First-principles data

We ran DFT (r2SCAN) on AsNPu (No. 63) and found that its shortest Pu–N bond length is 2.26 angstrom and its As–As nearest-neighbor distance is 2.49 angstrom. We ran r2SCAN+rVV10 on AcRb₃Sc₂Te₆ (No. 12) and found that its shortest Sc–Te bond length is 2.99 angstrom, its shortest Ac–Te bond length is 3.28 angstrom and its shortest Rb–Te bond length is 3.49 angstrom. We ran DFT (r2SCAN) on H₄SSc₂ (No. 166) and found that its shortest Sc–H bond length is 1.99 angstrom and its shortest Sc–S bond length is 2.67 angstrom. When SrNp2N4 (Cmcm) is calculated with DFT (r2SCAN), the shortest Np–N bond length is 2.03 angstrom and the shortest Sr–N bond length is 2.60 angstrom.